compound	system	theory	remark	core-level Hf 4f7/2 binding-energy shift (relative to the substrate's own line) [eV]
surface-hydroxylated m-HfO₂(1̄11) (2.3 OH_t and 2.3 OH_br per nm²)	surface Hf atom (bonded to 6 O, and to O of the adsorbate; 1.9 Å below the adsorbate-free surface's top heavy atom) beside the adsorbed product of the step O-Ta(NMe2)4* + H2O → O-Ta(NMe2)3(OH)* + HNMe2 (earlier: Ta(NMe2)5 binds at O-H and loses NMe2 as HNMe2), surface coverage 0.76 nm⁻²	HSE06 ΔSCF on r2SCAN+rVV10 geometries	its lab check passed, but had no case like this; the product may have lower forms; less sure for a transition metal in a compound	0.00